Simulation summary

| compound | symmetry | case | functional | remark | result |
|---|---|---|---|---|---|
| gas-phase ion-pair formation e⁻ + Se(NH2)(OtBu) → Se(OtBu)⁺ + NH2⁻ + e⁻ | - | - | ωB97M-V//ωB97X-D3(BJ) | not checked against measurements | thermochemical threshold energy at 0 K 10.09 eV |
| Ir(111) with one fcc-bound O atom per four top-layer Ir atoms (2×2 periodicity) | - | Mo atom (bonded to O and 4 Cl, and to O of the surface) of intact adsorbed MoOCl4, surface coverage 0.98 nm⁻² | r2SCAN ΔSCF on r2SCAN+rVV10 geometries | not checked against measurements; at best metastable, as a reacted form is lower; less sure for a transition metal in a compound | core-level Mo 3d5/2 binding-energy shift (relative to Mo bonded to O and 4 Cl in gaseous MoOCl4, after adding the adsorbate-free surface's work function) -4.50 eV; initial-state part of the Mo 3d5/2 shift (relative to Mo bonded to O and 4 Cl in gaseous MoOCl4, after adding the adsorbate-free surface's work function) -1.07 eV; final-state (screening) part of the Mo 3d5/2 shift (relative to Mo bonded to O and 4 Cl in gaseous MoOCl4, after adding the adsorbate-free surface's work function) -3.43 eV |
| thermal ALD of CuAl2 on Al/Cu-terminated θ-CuAl2(101) from Cu(hfac)(cod), then Al(CH3)3, then H2 | - | doses: 10 Pa for 2 s then 100 Pa for 10 s then 100 Pa for 10 s, with 5 s purges, cod: 1,5-cyclooctadiene, hfac: hexafluoroacetylacetonate | a mean-field microkinetic model on rev-vdW-DF2 (worse than guessing on published processes) | this model missed its lab check; the precursor already loosens a ligand as it lands; the model has no sink for the precursor's carbon, so any that stays limits growth; saturation is unsure, as dense layers rebuild the surface; no growth of CuAl2, with solid C favoured; that may be false, as this functional puts deposition too far uphill | net Al growth per cycle (200 °C) 0.00 atoms/nm²; net Cu growth per cycle (200 °C) 0.00 atoms/nm²; net Al growth per cycle (300 °C) 0.027 atoms/nm²; net Cu growth per cycle (300 °C) 0.022 atoms/nm² |
| Br-passivated 2×1 Si(100) surface with each dimer atom capped by a single Br | - | one impact of a neutral 5 eV F atom, at normal incidence onto a 0 K slab, aimed 0.1 Å from the highest Si, flight line 0.77 Å from Br (2.1 Å above the top) and 0.10 Å from Si (at the top), depth below the top host atom, heights above it negative | r2SCAN molecular dynamics | one trajectory, not a mean | gain in potential energy (at 51.2 fs) -0.36 eV; gain in potential energy (at 62 fs) -0.20 eV; gain in potential energy (at 73.6 fs) 0.16 eV; gain in potential energy (at 85.1 fs) -0.17 eV; gain in potential energy (at 107.8 fs) 0.35 eV; gain in potential energy (at 119.3 fs) 0.60 eV |
| α-Al2O3 | R-3c | Mo_Al, +1 charge state, S = 1, near-C1 symmetry | PBEsol on HSE06 geometries | - | net spin on all the Al atoms 0.06 electrons; net spin on all the Mo atoms 1.50 electrons; net spin on all the O atoms 0.45 electrons |
| F_O in amorphous In-Ga-Zn-O (In:Ga:Zn = 3:2:1) | - | O site originally coordinated by two Ga at 1.98 and 2.11 Å and two In at 2.12 and 2.19 Å | HSE06 (relaxed in HSE06) | a learned potential made the glass; not checked against measurements; one site in one model | Fermi level, counted upwards from the conduction band minimum, at which the ion takes two electrons and parts into a neutral O vacancy and a distant ion (charge +1) 0.54 eV |
| amorphous InGaZnO_x (In/Ga/Zn molar ratio 10/1/1) | - | In atom (bonded to 5 O at 1.97 to 2.37 Å), quenched, defect-free, sample ID 5 | LAK on r2SCAN geometries | such values missed their lab check, which had only other elements; a learned potential made the glass | quadrupole coupling C_Q of ¹¹⁵In -371 MHz |
| SiF2CH3(a) → SiFCH3(a) + F(a) on Ti5Si3(0001)-Si/Ti | - | - | RPBE//rev-vdW-DF2 | not checked against measurements; the program warned about an electronic state | reaction energy (each species adsorbed separately) -0.48 eV |
| second transition state in the aqueous cleavage of the Si-Si bond of SiH(OSiH3)(SiH3)-SiH3 (a cluster model of silicon's native oxide) by OH⁻ with N(CH3)4⁺ | - | 3 further explicit waters, etchant at 1 mol/L, its parts already together, associative path; at this point: Si-Si breaks | ωB97M-V/SMD//B3LYP-D4 | - | Si-Si Wiberg bond order (bond to the leaving group) 0.12; intrinsic atomic orbital charge on the central Si 1.16 e; intrinsic atomic orbital charge on the leaving Si -0.29 e |
| Cl/NH-terminated β-Si3N4(0001) (6.0 Cl/nm², 6.0 NH/nm²) | - | etch step (*N)2(*NH)SiCl + HCl(g) + H2O(g) → (*N)2SiCl2···*NH2 + H2O(g) (HCl adding across the Si-N back bond (to *NH), with H2O as the proton's relay), A_cell = 1.50 nm² | transition-state theory on r2SCAN+rVV10 | this method missed its lab check on barriers; a higher saddle may lie on the way; a lower path may exist; the products lie above the transition state | log10 of the rate constant of crossing the barrier in s⁻¹ (from the adsorbed state, 25 °C) -26.8; log10 of the rate constant of crossing the barrier in s⁻¹ (from the adsorbed state, 250 °C) -11.7; log10 of the rate constant of crossing the barrier in s⁻¹ (from the adsorbed state, 600 °C) -3.8 |
| Sn impurity at the coincidence-matched Ru(0001)/Ta(110) (bcc) heterointerface | - | one impurity atom per 0.76 nm², near-coincidence match of 6:5 surface cells, in-plane rotation 19.5°, misfit accommodated by straining the tantalum 0.2% and -1.8% | r2SCAN | not checked against measurements; an idealized interface, with no sites tried inside the Ta; the conductor would break within itself first | free-surface segregation energy from a substitutional site in bulk Ru (negative if bound) (solute on the Ru fracture surface) -2.49 eV |
| amorphous In-Ga-Zn oxide (In:Ga:Zn = 1:1:4) | - | O atom (bonded to 1 In, 1 Ga and 2 Zn at 1.98 to 2.22 Å), defect-free, quenched sample 6 | r2SCAN with semicore states | such values missed their lab check; a learned potential made the glass | quadrupole coupling C_Q of ¹⁷O 1.66 MHz |